DFT results

| Formula | Case | Theory | Transition-state Si–O bond length for the bond being broken [Å] | Absolute value of the transition-state imaginary frequency, frozen slab [cm-1] | net Bader charge of the adsorbate at the transition state [e] | Change in forward activation energy on including zero-point energy [eV] |
|---|---|---|---|---|---|---|
| reaction Si(CH3)(OC(CF3)(CHC(CF3)(O)))* → hfac* + SiCH3* on Ir(111) | hfac: hexafluoroacetylacetonate | rev-vdW-DF2 | 2.40 | 179 | 0.33 | 0.00 |